Calculated properties

When iodine-doped 2H-MoTe₂ (P63/mmc) at a doping level of 5.4×10²⁰ atoms/cm³ (2.08% Te-site substitution) (neutral dopants periodically arranged in the layered bulk, cell fixed to the undoped r2SCAN+rVV10 one, spin-orbit interaction omitted) is calculated with LAK on r2SCAN+rVV10 geometries (remark: not checked against measurements), the K electron valley energy relative to the conduction band bottom in the undoped host is 0.172 eV, the doping-induced change in the K conduction-valley energy relative to the CBM is 0.026 eV, the energy of the K valence-band valley below the valence-band maximum in the undoped host is 0.025 eV and the change on doping in the depth of the valence valley at K below the valence band edge is -0.007 eV.